Simulation summary

* Ba2LaRuO6 in R-3, +0.8% uniaxial strain along [1-100]: vdW-DF2 magnetic moment 0.30 μB per atom
* ZrMnZn₃Hg in R3m, [0001] axis strained uniaxially by +1.6%: r2SCAN magnetic moment 0.34 μB per atom
* W₂Co₃Al in P4/mmm, in the Ti₂Co₃Al lattice: PBEsol+SOC magnetic moment 0.63 μB per atom
* Fe₇Sn in I4/mmm, [001] axis strained uniaxially by -3%: MN15-L magnetic moment 2.35 μB per atom
* Rb₂CuBrCl₂I in Amm2: HSE06 (remark: not the ground state; doubtful: two programs disagree under PBEsol) magnetic moment 0.14 μB per atom
* Mn₂CoMg in F4̄3m: WC (remark: doubtful) magnetic moment 0.26 μB per atom
* CsRbIrCl4Br2 in I-4m2, +1.2% biaxial strain in the (001) plane: r2SCAN magnetic moment 0.11 μB per atom
* EuZnSbF in P4/nmm, +1.5% [001]/[100] shear strain: HSE06 magnetic moment 1.75 μB per atom
* Cu2Co7Ni in P3m1, at 20 GPa: EV93 magnetic moment 1.16 μB per atom
* CrCd3Te4 in P-43m: MGGAC magnetic moment 0.50 μB per atom
* CrMoO₃ in R3̄c: LDA+U magnetic moment 1.20 μB per atom
* TiNb₂CrN₄ in R3m: r2SCAN magnetic moment 0.26 μB per atom
* Ba₃SrFe₂S₉ in P3m1: TM (remark: not the ground state) magnetic moment 0.01 μB per atom
* C4H12Cl2CoN20 in P4nc, at 4 GPa: PBEsol magnetic moment 0.03 μB per atom
* Y₃CoZn₂ in P4/mmm: AM05 magnetic moment 0.06 μB per atom
* MgMnH₆ in P312: PBEsol+SOC (remark: not the ground state) magnetic moment 0.37 μB per atom